First-principles data

pristine Pt(111), C atom (in CH3; bonded to 3 H, and to Pt of the surface; one of 2 alike) of reacted InMe3 (split into CH3In (on Pt) and 2 × CH3 (on Pt)), coverage 0.94 × 10¹⁴ cm⁻² by r2SCAN on r2SCAN+rVV10 geometries (remark: other products may be lower) -> Q_Bader of C (ground state) -0.11 e, Bader charge on core-ionised C, counting the hole's positive charge -1.06 e, adsorbate's uptake of Bader electrons in response to core ionisation (overstates the charge transfer) 0.78, initial-state C 1s CLS range over like atoms (max − min) 0.11 eV
amorphous Ti30Al45C25, melt-quenched by LDA on PBEsol geometries (remark: some light atoms bonded to each other; a learned potential made the glass) -> g(EF) 0.50 states/(eV atom)
amorphous In-Ga-Zn-O (In:Ga:Zn = 3:2:1), O atom (bonded to 1 In, 1 Ga and 1 Zn at 1.82 to 2.06 Å), pristine structure from quench run 7 by r²SCAN (remark: such values missed their lab check; a learned potential made the glass) -> ¹⁷O quadrupolar coupling constant C_Q 3.74 MHz, quadrupolar asymmetry parameter ηQ 0.52
the gas-phase dissociative ionization e⁻ + Rh(iPr-amd)(C2H4) → Rh(iPr-amd) + C2H4⁺ + 2 e⁻, iPr-amd: N,N'-diisopropylacetamidinato by B2GP-PLYP-D3(BJ)//ωB97X-D3(BJ) (remark: not checked against measurements; a ground state's spin is unsure) -> thermodynamic energy threshold E_thr at 0 K 12.45 eV
zinc-blende GaAs (F-43m), interstitial Ta, charge +2, 3 unpaired electrons, no free-carrier scattering, 1e20 defects/cm³ by PBEsol (partly with r2SCAN force constants) + T-matrix and Boltzmann transport (remark: the same calculation in r2SCAN missed its lab check on dopants that give free carriers; the defect's scattering is probably a little low; leaves out scattering by the defect's spin or reorientation) -> κL reduction at room temperature 49 %, additional thermal resistivity at room temperature 27 m K/kW
the gas-phase dissociative ionization e⁻ + NiMe2(tmeda) → NiMe(tmeda) + CH3⁺ + 2 e⁻, tmeda: tetramethylethylenediamine by ωB97M-V//ωB97X-D3(BJ) (remark: not checked against measurements) -> thermodynamic energy threshold E_thr at 0 K 11.65 eV
rutile TiO2 (P42/mnm), vanadium dopant on a Ti site, charge -1, spin 1, about D2h symmetry, nucleus: V with 6 O at 2.00 to 2.01 Å, part of the defect and with the most spin by r2SCAN on HSE06 geometries (remark: not checked against measurements) -> quadrupole coupling constant e²qQ/h for ⁵¹V 6.65 MHz
(11-20) face of GaN, otherwise bare, reaction N2H4(g) + H* → N2H3* + H2(g) (exchange with a surface group; the molecule's H atom bonds to the surface group's H atom, and the rest of the molecule stays on the surface) at a surface Ga atom, A_cell = 1.14 nm² by transition-state theory on HSE06-D3(BJ)//r2SCAN+rVV10 (remark: not checked against measurements) -> log10 of the pseudo-first-order rate constant (s⁻¹) for reaction of a free site with the gas at 1 Torr and 700 °C 2.5, log10 of the pseudo-first-order rate constant (s⁻¹) for reaction of a free site with the gas at 1 Torr and 900 °C 2.4, log10 of the pseudo-first-order rate constant (s⁻¹) for reaction of a free site with the gas at 1 Torr and 1100 °C 2.3, base-10 log of the elementary-step rate constant, in s⁻¹, from the adsorbed initial state at 700 °C 4.3, base-10 log of the elementary-step rate constant, in s⁻¹, from the adsorbed initial state at 900 °C 5.8, base-10 log of the elementary-step rate constant, in s⁻¹, from the adsorbed initial state at 1100 °C 6.8
gas-phase ligand-exchange reaction MoH2Cl3 + AlH3 → MoH3Cl2 + AlH2Cl by collision theory for hard spheres 5 Å across (remark: not checked against measurements; no saddle was found, and the real rate may be far lower; one step's saddle wasn't found in DFT; the pair may be trapped as a complex) -> upper limit to log₁₀ k at 100 °C (high-pressure limit, k in cm³ molecule⁻¹ s⁻¹) -9.4, upper limit to log₁₀ k at 200 °C (high-pressure limit, k in cm³ molecule⁻¹ s⁻¹) -9.3, upper limit to log₁₀ k at 300 °C (high-pressure limit, k in cm³ molecule⁻¹ s⁻¹) -9.3, upper limit to log₁₀ k at 400 °C (high-pressure limit, k in cm³ molecule⁻¹ s⁻¹) -9.2
gaseous Co(vtms)(CO)2(NO)⁺, doublet, cation of: dicarbonyl(nitrosyl)(vinyltrimethylsilane)cobalt by ωB97X-D3(BJ) -> smallest C-Co-vtms angle 101 degrees, largest C-Co-vtms angle 104 degrees, N-Co-vtms angle 136 degrees
reaction RhCp(CO)2* → Rh(cyclo[CCHCHCHCH])(CO)2* + H* on Rh(211) precovered with 1.7 (Cp) per nm², slab cell with a surface area of 1.78 nm² by r2SCAN+rVV10//rev-vdW-DF2 (remark: the same calculation in rev-vdW-DF2 missed its lab check on clean surfaces' barriers; the layer rearranges into a higher form than its reference, and a lower one may exist; the search may have missed a lower arrangement of the layer; the barrier may be too low, as DFT didn't follow the whole path; DFT didn't follow the whole path; the saddle is mainly another motion than the bond's breaking; the slab's lower magnetic state isn't used) -> apparent activation barrier, referenced to the gas-phase reactant -4.16 eV
cassiterite (SnO2), Rh dopant on a Sn site, charge 0, spin 1/2, about D2h symmetry, nucleus: Sn with 6 O at 2.06 to 2.07 Å, 4.76 Å from the atom with the most spin, mean of 4 alike by HSE06 -> net unpaired spin inside the atomic Voronoi polyhedron 0.000 electrons
Al3Hf (I4/mmm), vacant Hf site complexed with O at an interstitial site, D0_22 structure by PBEsol (remark: not checked against measurements) -> formation energy above that of the most favorable O site, at the Al-rich extreme where the formation energy of a native defect falls to zero 0.00 eV, formation energy above that of the most favorable O site, at the Hf-rich extreme where the formation energy of a native defect falls to zero 1.64 eV, defect formation energy relative to the lowest-energy O site, with chemical potentials halfway between their extremes 0.53 eV
SiO2 on polar-face GaN, Ga dangling bond (backed by three N) with Si in place of the Ga (charge 0; 0.6 Å into the GaN from the interface at the Ga face (0001) of GaN; nearest its centre are Si at 0.0 Å, N at 1.9 Å and N at 1.9 Å) in a stack by PBEsol on HSE06 geometries (remark: atoms' shifts narrowly missed their lab check; one small model of the interface) -> defect-induced Ga 2p core-level binding energy shift (initial-state approximation, single atom at 3.3 Å from the defect centre, 2nd highest in value of 3 groups there) 0.09 eV, initial-state ΔBE(Ga 2p) due to the defect (single atom, highest ΔBE of 3 site types 3.3 Å from defect center) 0.17 eV, defect-induced Ga 2p core-level binding-energy shift without final-state effects, for an individual atom 3.4 Å from the defect centre 0.09 eV, defect-induced N 1s core-level binding-energy shift without final-state effects, for an individual atom 3.4 Å from the defect centre -0.05 eV, defect-induced O 1s core-level binding-energy shift without final-state effects, for an individual atom 3.6 Å from the defect centre 0.01 eV
pristine Co(0001), C atom (in CH3; bonded to 3 H, and to 3 Co of the surface; one of 3 alike) of the adsorbed product of the step AlMe* → Al* + Me* (earlier: AlMe3 monomer dissociates at its bond to Me, then the fragment gives Me to the face), coverage 1.19 × 10¹⁴ cm⁻² by r2SCAN+rVV10 (remark: the product may have lower forms) -> r(C-H) 1.11 Å, min. C-Co bond length (to surface) 2.17 Å, maximum C–Co bond distance to the substrate 2.18 Å, vertical distance above the highest heavy atom of the adsorbate-free surface 1.7 Å
bare Ir(111) surface, band of the bend of SiH bonded to three Ir (the lower in wavenumber of 2 such; one mode per cell) at the reacting site after the step SiH2Cl* → SiH2* + Cl* (earlier: SiH2Cl2 dissociates at its bond to Cl), 1.0 nm² per periodic cell by rev-vdW-DF2 (remark: such values missed their lab check in r2SCAN+rVV10; one H had left the Si atom beforehand, which the equation doesn't show; the product may have lower forms) -> harmonic vibrational wavenumber ν̃ 498 cm^-1
zircon (ZrSiO4), Rh dopant on a Si site by DD-RSH-CAM -> nearest-neighbour Rh–O distance, charge state -4 1.97 Å, off-center displacement of Rh (charge state -4) 0.83 Å, nearest-neighbour Rh–O distance, charge state -5 1.97 Å, off-center displacement of Rh (charge state -5) 0.90 Å
amorphous In-Zn-O with In:Zn = 1:5, O atom (neighbours Zn at 1.89 Å (which has 4 O), Zn at 1.92 Å (4 O), Zn at 1.96 Å (4 O), Zn at 2.04 Å (5 O); 3.36 Å from the defect) at an O vacancy (charge +2; the missing O was bonded to 4 Zn; nearest metals Zn at 1.7 Å, Zn at 2.1 Å, Zn at 2.9 Å, Zn at 2.9 Å and Zn at 3.0 Å), broadening of 1 eV, energy axis shifted so the ZnO peak matches experiment by r2SCAN with half a core hole (remark: such values missed their lab check; a learned potential made the glass) -> rising-edge energy at 0.25 Mb in the O K-edge absorption spectrum 532.09 eV, O K-edge XAS centroid (528–548 eV) 539.15 eV, O K-edge XAS peak position (1st of 2 peaks) 536.5 eV, position of the 2nd of 2 oxygen K-edge absorption peaks 542.9 eV
clean (010) surface of β-Ga2O3, O atom (bonded to C, and to Ga of the surface; accepting an H bond from O) of intact adsorbed hexafluoroacetylacetone (enol), coverage 0.73 × 10¹⁴ cm⁻² by r2SCAN ΔSCF on r2SCAN+rVV10 geometries (remark: not checked against measurements; the surface is metastable, as it has a lower form; at best metastable, as a reacted form is lower; a bond of the surface opens) -> shift in O 1s binding energy from O bonded to C in gaseous Hhfac -0.56 eV, initial-state part of the O 1s shift (relative to O bonded to C in gaseous Hhfac) 0.58 eV, O 1s final-state (relaxation) shift relative to O bonded to C in gas-phase hfacH -1.14 eV
a free-standing (110) film of 8 cation layers cut from monoclinic (P21/c) Hf0.5Zr0.5O2, Hf and Zr in alternate planes, with 3 × (O added as a peroxide) on each face per 38 Å² cell by r2SCAN+rVV10 (remark: not checked against measurements) -> interlayer relaxation between cation layers 7 and 8 relative to the bulk (numbered from the surface with the higher vacuum level) -8.7 %
reaction Al(CH3)3Cl* + TiCl3* → Al(CH3)2Cl* + Ti(CH3)Cl3* on the Al-terminated Al3Ti(110) surface by harmonic transition-state theory on r2SCAN+rVV10//rev-vdW-DF2 (remark: the same calculation in rev-vdW-DF2 missed its lab check on barriers; may include the slab's own magnetism; the path's real top is probably higher; only an estimate, as no saddle converged) -> log10 k_fwd (s⁻¹ per site, unit coverages) at 200 °C 11.2, log10 k_fwd (s⁻¹ per site, unit coverages) at 300 °C 11.4, log10 k_fwd (s⁻¹ per site, unit coverages) at 400 °C 11.5
pristine Cu(100), ordered monolayer of the carboxylic acid C8H8O2 (R-COOH → RCOO* + ½ H2, R = benzyl), areal density 3.94 nm⁻², 2-molecule supercell by rev-vdW-DF2 (remark: this kind of calculation missed its lab check) -> height of the monolayer's topmost atom above that of the uncoated surface, excluding hydrogen atoms 6.6 Å
otherwise hydrogen-terminated Si(110) surface, band of the wag of SiH2 bonded to Cl and Ge (one mode per cell) at the reacting site after the step SiH2Cl2(g) → SiH2Cl* + Cl* (at two bonded surface atoms (bare Si and bare Ge)), 1.3 nm² per periodic cell by PBEsol (remark: the product may have lower forms) -> harmonic vibrational wavenumber ν̃ 755 cm^-1
solid Cr(C10H16Si)(CO)3 (C10H16Si has SMILES Cc1ccc([Si](C)(C)C)cc1), molecular crystal, space group P21/c, 4 formula units per primitive cell by r2SCAN-D4//rev-vdW-DF2 (remark: the same calculation in rev-vdW-DF2 missed its lab check on differences between like compounds) -> static sublimation energy without vibrational contributions 112.7 kJ mol⁻¹, estimated sublimation enthalpy ΔH_sub at 298 K (static ΔE_sub − 2RT) 107.8 kJ mol⁻¹, D4 London dispersion contribution to the sublimation energy (no vibrations) 65.2 kJ mol⁻¹
wurtzite-type AlN with zinc substituted on 8.33% and hafnium on 8.33% of the cation sites, +1% biaxially strained (0001) film, disorder represented by a single Al40Zn4Hf4N48 SQS, concerted polarization flip through the flat-layered hexagonal structure by r2SCAN+rVV10 (remark: this method missed its lab check; real films switch at far lower fields) -> Ec,int from the path's maximum slope, forward direction 27.0 MV/cm, intrinsic coercive field from the maximum slope of the switching path, backward 27.1 MV/cm
gaseous MnH, name: manganese monohydride by binary-encounter-Bethe (BEB) theory on G0W0 levels//ωB97X-D3(BJ) (remark: not checked against measurements; a ground state's spin is unsure) -> electron-impact TICS at 50 eV 4.86 Å², electron-impact TICS at 70 eV 4.86 Å², electron-impact TICS at 100 eV 4.63 Å², electron-impact TICS at 200 eV 3.74 Å², electron-impact TICS at 500 eV 2.33 Å², electron-impact TICS at 1000 eV 1.46 Å²
amorphous In-Ga-Zn oxide (In:Ga:Zn = 1:3:6), Zn atom (bonded to 5 O; 3.45 Å from the defect) at an O vacancy holding one H (charge -1; as H on metal; the missing O was bonded to 1 In, 1 Ga and 2 Zn; nearest metals Zn at 1.5 Å, Ga at 1.7 Å, Zn at 2.0 Å, In at 2.6 Å and Ga at 3.5 Å) by r²SCAN (remark: not checked against measurements; a learned potential made the glass; metals trap two of the electrons, and in HSE06 such forms are almost never as stable as charge +1; without the cell's charged background, about 0.2 eV higher per unit of positive charge; with the core hole its sign may differ) -> Zn 1s BE shift (initial state only) vs. mean Zn BE of the defect-free film 0.02 eV, Zn 1s binding energy shift in the initial-state approximation, relative to the same atom without the defect -0.08 eV
an O vacancy with added 2 H near the interface of monoclinic HfO2(001) on amorphous SiO2, 0.2 Å into the monoclinic HfO2 from interface 1 by HISS (remark: one site in one model; a nearby site is lower; a lower state of another sort isn't counted; includes a wider rearrangement of the stack; the same calculation in HSE06 missed its lab check) -> +2/0 transition energy with respect to the valence-band top of monoclinic HfO2 4.10 eV
amorphous In-Zn-O with In:Zn = 5:1, In atom (bonded to 5 O; 3.90 Å from the defect) at an O vacancy holding two H (charge 0; as two H on metals; the missing O was bonded to 2 In and 1 Zn; nearest metals Zn at 2.0 Å, In at 2.2 Å, In at 2.5 Å, Zn at 2.7 Å and In at 3.5 Å) by r²SCAN (remark: not checked against measurements; a learned potential made the glass; includes a lasting rearrangement of the glass; with the core hole its sign may differ) -> In 1s BE shift (initial state only) vs. mean In BE of the defect-free film -0.03 eV, In 1s binding energy shift in the initial-state approximation, relative to the same atom without the defect 0.10 eV
low-cristobalite SiO2(101) (single-silanol coverage: 4.9 nm⁻²), band of the antisymmetric Si-O stretch of O bonded to two Si (one mode per cell) at the reacting site after the step O-H* + SiH3(NiPr2) → O-SiH3* + HNiPr2, 1.6 nm² per periodic cell by PBEsol (remark: such values missed their lab check in r2SCAN+rVV10; another conformer than in r2SCAN+rVV10; the product may have lower forms) -> harmonic vibrational wavenumber ν̃ 1144 cm^-1
AlN(10-10) with all Al on-top sites singly occupied by NH2 and all N on-top sites by H, band of the N-H stretch of weakly hydrogen-bonded NH bonded to three Al (one mode per cell) at the reacting site before the step N-H* + N-Hf(NH2)3* → (N)2Hf(NH2)2* + NH3 (earlier: HfCl4 binds at N-H and loses Cl as HCl, then NH3 replaces the grafted group's Cl with NH2, releasing HCl (three times)), 0.9 nm² per periodic cell by rev-vdW-DF2 (remark: not checked against measurements) -> surface-normal component of the infrared intensity per cell 11 km/mol
YAl3N4 (Cm), Ba dopant on an Al site, alloy with ordered site occupancy, 2a crystallographic site with 4 adjacent nitrogen atoms, 1.96 Å away on average by r²SCAN -> number of unpaired electrons in the 0 charge state 1, number of unpaired electrons in the -1 charge state 0.0